Calculated properties

DFT (PBEsol) predicts that the (10-11) surface of Ni2Pd2Zn3 [R-3m, no. 166] (film 3.5 angstroms in thickness) has a work function φ of 4.38 eV.

DFT (PBEsol) predicts that the (100) surface of Au4GaHf [Cmmm, no. 65] (film 9.8 angstroms in thickness) has a work function φ of 4.92 eV.

r²SCAN+SOC predicts that the (101) surface of Ga2Nb2Ti [P4/mbm, no. 127] (film 12.4 angstroms in thickness) has a work function φ of 3.94 eV.

r²SCAN+D3(BJ) predicts that an atomically thin sheet of AsClSe [P63mc, no. 186] (5-layer slab) (remark: doubtful) has a work function φ of 7.03 eV.

DFT (LDA) gives the (110) surface of InPt2Sc [P4/mmm, no. 123] (film 21.9 angstroms in thickness) a work function φ of 4.28 eV.

r²SCAN+D3(BJ) predicts that the (100) surface of Ti2ZnSn [I4/mmm] (8.0 Å film) has a work function φ of 4.11 eV.

r²SCAN+rVV10 gives the (100) surface of Fe2Ni2PdPt2 [C2/m, no. 12] (film 8.1 angstroms in thickness) a work function φ of 4.61 eV.

hybrid DFT (HSE06) predicts that the (0001) surface of D019 InNi3 (film 8.3 angstroms in thickness) (remark: doubtful) has a work function φ of 4.39 eV.

DFT (PBEsol) gives the (010) surface of AsNbP2Ta2 [Amm2, no. 38] (film 19.9 angstroms in thickness) a work function φ of 4.25 eV.

r²SCAN+D3(BJ)-ATM predicts that a neutral Zr vacancy in a sheet of ZrTe (36-atom cell) (remark: doubtful) has a work function φ of 3.85 eV.

r²SCAN+SOC predicts that the (11-20) surface of Ge4PdPt2 [R-3m, no. 166] (film 9.9 angstroms in thickness) has a work function φ of 4.76 eV.

DFT (r2SCAN) predicts that the (100) surface of NbSbZr [Pnma, no. 62] (film 3.7 angstroms in thickness) has a work function φ of 3.55 eV.